Simulation summary

Formula, Symmetry, Case, Theory, Result
TaNb2WCo8, P3m1, -, hybrid DFT (HSE06), cell volume per atom 12.1 Å3/atom
MgCuGaTe3, Cm, -, hybrid DFT (HSE06), cell volume per atom 29.7 Å3/atom
TiBrI2, Ama2, +2% uniaxial strain along [010], PBEsol+DMFT, largest long-lived d-shell local moment in the paramagnetic state 0.854 μ_B; largest instantaneous d-shell magnetic moment 1.540 μ_B; m*/m_band 2.201
Sn4ZnTe5, I4, -, DFT (PBEsol), electronic density of states near the Fermi level (within about 0.2 eV) 0.146 states/eV per atom